Simulation summary

We ran r2SCAN on a Ga atom (bonded to 4 O; 2.90 Å from the defect) at an O vacancy (charge +2; the missing O was bonded to 1 Ga and 2 Zn; nearest metals Zn at 2.3 Å, Zn at 2.6 Å, Ga at 2.9 Å, Zn at 3.1 Å and Zn at 3.1 Å) in amorphous Ga-Zn oxide (Ga:Zn = 1:2) (remark: not checked against measurements; a learned potential made the glass; without the cell's charged background, about 0.2 eV higher per unit of positive charge; with the core hole its sign may differ) and found that its initial-state Ga 1s binding-energy shift (relative to its element's mean in the defect-free film) is 0.37 eV and its initial-state Ga 1s binding-energy shift (relative to the same atom without the defect) is 0.56 eV.
We ran rev-vdW-DF2 with HSE06 band edges on a cadmium substitutional on barium in tetragonal perovskite BaO3Ti (chemical potentials referenced to the elemental phases) (remark: the perfect host is probably unstable at 0 K; not checked against measurements) and found that its formation energy with Fermi level in mid gap is 5.31 eV and its most stable charge with Fermi level in mid gap is 0.00 e.
We ran HSE06 on the lutetium–niobium complex (Lu_Hf–Nb_Hf) in monoclinic HfO2 in P2_1/c, no. 14 (charge -1, spin 1/2, about C1 symmetry, nucleus: Hf with 7 O at 2.06 to 2.25 Å, 3.44 Å from the atom with the most spin) and found that its net spin on the atom (in its Voronoi cell) is 0.004 electrons and its net d spin on the atom (in its PAW sphere) is 0.003 electrons.
We ran r2SCAN on an O atom (bonded to 2 In and 2 Ga; 3.81 Å from the defect) at interstitial H (charge -1; as a hydroxyl; nearest metals Ga at 2.4 Å, In at 2.8 Å, Ga at 2.9 Å, Ga at 3.1 Å and Ga at 3.4 Å) in amorphous In-Ga oxide (In:Ga = 1:2) (remark: such values missed their lab check; a learned potential made the glass; metals trap two of the electrons, and in HSE06 such forms are almost never as stable as charge +1) and found that its quadrupole coupling C_Q of ¹⁷O is -2.09 MHz and its field-gradient asymmetry η is 0.21.
When a Cl atom (bonded to B, and to Al of the surface; one of 2 alike) of intact adsorbed BCl3 on clean amorphous Al2O3 surface (adsorption density 0.90 nm⁻²) is calculated with PBEsol ΔSCF on r2SCAN+rVV10 geometries (remark: its lab check passed, but had no case like this; one small patch, and a learned potential made the glass; at best metastable, as a reacted form is lower; a bond of the surface opens), the core-level Cl 2p3/2 binding energy (from the vacuum level of the adsorbate-free surface, calibrated to one measured line) is 205.50 eV.
We ran B3LYP-D4/C-PCM on the first transition state for oxidising the Si-Si bond of the cluster Si(SiH3)F2-SiH3 (modelling silicon) with H2O2 in water (6 further explicit waters, etchant at 1 mol/L, multistep oxidation; at this point: Si-O forms and H transfer) and found that its Si-Si distance (bond to the leaving group) is 2.360 Å, its magnitude of the imaginary frequency is 307 cm-1, its Si-O distance (forming bond) is 1.983 Å and its angle between the forming bond and the bond to the leaving group is 86 degrees.
We ran optB88-vdW//rev-vdW-DF2 on the step Si2H6* → SiH3SiH2* + H* on hfac-precovered Ir(211) (1.6 hfac/nm²) (1.82 nm² cell, hfac: hexafluoroacetylacetonate) (remark: the same calculation in rev-vdW-DF2 missed its lab check on clean surfaces' barriers; a bond is so stretched that an adsorbate may be little more than its pieces) and found that its reverse activation barrier from the separately adsorbed products is 2.59 eV.
We ran HSE06 on r2SCAN geometries on an O atom (bonded to 2 In and 2 Ga; 3.18 Å from the defect) at an O vacancy (charge +2; the missing O was bonded to 4 In; nearest metals In at 1.8 Å, In at 2.3 Å, In at 2.5 Å, In at 2.8 Å and Ga at 3.5 Å) in amorphous indium-gallium oxide (2:1 In:Ga) (remark: such values missed their lab check; a learned potential made the glass; includes a lasting rearrangement of the glass) and found that its quadrupole coupling C_Q of ¹⁷O is 3.15 MHz.
We ran PBE0-D3(BJ)//ωB97X-D3(BJ) on the gas-phase protolysis Pt(CH3)3Cp + CH3SH → Pt(CH3S)(CH3)2Cp + CH4 (remark: the same calculation in ωB97M-V missed its lab check on activation energies) and found that its activation enthalpy at 298 K (from separated reactants, singlet path) is 115.9 kJ/mol.
We ran rev-vdW-DF2 on the band of the twist of CH2 bonded to C and O (mixed with the rock of CH3 bonded to C; one mode per cell) at the reacting site after the step O-H* + SiMe3(OEt) → O-SiMe2(OEt)* + CH4 on (101) surface of α-cristobalite SiO2 with 4.9 Q³ silanols/nm² (lateral cell size 1.6 nm²) (remark: such values missed their lab check in r2SCAN+rVV10; the product may have lower forms) and found that its harmonic wavenumber is 1270 cm-1.
We ran RPBE on rescaled r2SCAN geometries on interstitial Ar in Ta2N in P-31m (most stable site, Ar taken from Ar gas) (remark: not checked against measurements; the lowest interstitial has a host atom off its site, which may take a high barrier to reach; in the undisturbed crystal it would dissolve less, bind to vacancies more strongly and perhaps move faster) and found that its solution energy (without zero-point energy) is 12.10 eV and its solution energy (with zero-point energy from r2SCAN) is 12.15 eV.
We ran r2SCAN + harmonic transition-state theory on a Si dangling bond bonded to two O atoms and one Si atom near the interface between SiO2 and Si(111) (1.4 Å into the amorphous SiO2 from interface 1, total charge 0, reaction: Si• + HCl → Si-Cl + H) (remark: one path at one site in one model; the released atom ends up bonded, not free; more than one step, with one saddle converged; only H's modes are counted; no tunnelling; not checked against measurements) and found that its kinetic isotope effect on the reverse rate, hydrogen over deuterium (at 125 °C) is 3.3 and its kinetic isotope effect on the reverse rate, hydrogen over deuterium (at 400 °C) is 2.0.
When a Ge dangling bond (backed by three Si) with added Cl near the interface of SiO2 on relaxed Si0.75Ge0.25(001) (Si0.75Ge0.25 side of interface 2, d = 0.6 Å) is calculated with TASK (remark: one site in one model; shallow levels aren't counted; a lower structure may be missing), the stable charge across the gap of Si0.75Ge0.25 is 0.00 e.
We ran binary-encounter-Bethe (BEB) theory on G0W0 levels//ωB97X-D3(BJ) on gaseous CH2F (name: fluoromethyl radical) (remark: this method missed its lab check) and found that its peak total electron-impact ionization cross section is 3.83 Å².
We ran transition-state theory with Eckart tunneling on ωB97M-V//ωB97X-D3(BJ) on the gas-phase abstraction Sc(Me-amd)3 + CH3 → Sc(CH3NC(CH2)NCH3)(Me-amd)2 + CH4 (Me-amd: N,N'-dimethylacetamidinate) (remark: not checked against measurements) and found that its log10 of the reaction probability per collision (100 °C, high-pressure limit) is -9.0, its log10 of the reaction probability per collision (200 °C, high-pressure limit) is -8.2, its log10 of the reaction probability per collision (300 °C, high-pressure limit) is -7.6 and its log10 of the reaction probability per collision (400 °C, high-pressure limit) is -7.1.
When an adatom of Cl on free-standing monolayer SnO is calculated with HSE06 (remark: such sites, shapes and spins missed their lab check), the height of the Cl atom above the sheet's outer atomic plane (charge 0) is 1.90 Å, the Bader charge of the Cl atom (charge 0) is -0.65 e, the net spin moment (charge -1) is 0.0 μB, the distance from the Cl atom to its nearest neighbour, Sn (charge -1) is 2.58 Å, the height of the Cl atom above the sheet's outer atomic plane (charge -1) is 1.82 Å and the Bader charge of the Cl atom (charge -1) is -0.75 e.
We ran ωB97M-V/SMD//B3LYP-D4 with no outer waters on aqueous [TiO(H3SiO4)2(OH)2]²⁻ (distorted square pyramidal, singlet, ligand bound by 2 O, protonated at O ×6; ligand, in any protonation state: silicate) and found that its intrinsic atomic orbital charge on Ti is 1.41 e, its mean intrinsic atomic orbital charge per H3SiO4 ligand is -0.75 e, its mean intrinsic atomic orbital charge per hydroxide ligand is -0.54 e, its intrinsic atomic orbital charge on the oxo ligand is -0.83 e and its intrinsic atomic orbital charge on the most positive H is 0.419 e.
We ran HSE06-D3(BJ)//r2SCAN+rVV10 on the etch step (*N)3Si(NH2) + HCl(g) → (*N)3SiCl + NH3(g) (HCl replacing NH2) on amorphous Si3N4 with 4.3 NH2 and 4.3 NH per nm² (at the Si that starts bonded to N at 1.72, N at 1.75, N at 1.77 and N at 1.77 Å, whose 1.72 Å bond breaks, 1.16 nm² cell) (remark: r2SCAN+rVV10 missed its lab check on barriers; a higher saddle may lie on the way; its edge-sharing tetrahedra may be unusually reactive; one patch of a glass that a learned potential made; one site of one small amorphous model; the saddle covers only a later part of the step; the surface is metastable, as it has a lower form) and found that its activation barrier (from the adsorbed state) is 1.87 eV and its transition-state energy (relative to the separated reactants) is 0.48 eV.
When EtSH adsorbed on hydroxylated MgO(111), with 13.1 bridging OH per nm² (coverage 1.09 per nm², intact) is calculated with RPBE-D3//r2SCAN+rVV10 (remark: not checked against measurements), the adsorption energy (negative if bound) is -0.55 eV.
We ran B3LYP-D4/C-PCM on the first transition state in the aqueous cleavage of the Si-C bond of Si(OH)2-CH2 in the ring Si(OH)2CH2(SiH2CH2) (a cluster model of SiC or SiCO) by HF2⁻ (3 further explicit waters, etchant at 1 mol/L, associative path; at this point: Si-F forms) and found that its Si-C distance (bond to the leaving group) is 1.890 Å, its magnitude of the imaginary frequency is 145 cm-1, its Si-F distance (forming bond) is 2.231 Å and its angle between the forming bond and the bond to the leaving group is 86 degrees.
When an In atom (bonded to 5 O at 2.05 to 2.25 Å) in amorphous phase of In-Ga-Zn-O with 2:3:1 cation stoichiometry (undefected host, quenched structure no. 5) is calculated with r2SCAN with semicore states (remark: such values missed their lab check, which had only other elements; a learned potential made the glass; the sign means little, as η is near 1), the quadrupole coupling C_Q of ¹¹⁵In is 208 MHz.
When vacancy-mediated migration of vanadium in AlOs in Pm-3m, no. 221 (from substitutional V on the Os sublattice plus an Os vacancy, the most stable pair having V on an Al site) is calculated with RPBE on r2SCAN geometries (remark: not checked against measurements; an upper bound; activation energies built on it missed their lab check), the migration barrier (in all three dimensions) is 2.79 eV and the top of the highest hop in which the guest moves (above the lowest guest-vacancy pair) is 1.78 eV.
When H interstitial near the HfO2–Si(001) interface (0.1 Å into the amorphous HfO2 from interface 2, the lower (001) face of Si against HfO2, bonded to 2 Si at charge +1, bonded to 1 Si at charge -1) is calculated with HISS (remark: one site in one model; its rebonding leaves an atom further out short of a bond; the same calculation in HSE06 missed its lab check), the effective correlation energy U (charge 0) is -0.54 eV.
We ran HSE06//r2SCAN+rVV10 on the reaction H(surface) + 1/2 I2(g) → I(surface) + 1/2 H2(g) on I-for-H exchanged 4H-SiC(0001) (12.2 per nm²) starting from one H on every top Si (lateral cell area of 0.98 nm²) (remark: r2SCAN+rVV10 missed its lab check on metals; a rebuilt layer, which a real surface needn't reach; on the hexagonally stacked one of this polytype's two terraces) and found that its mean reaction energy (from zero up to this coverage) is 0.97 eV.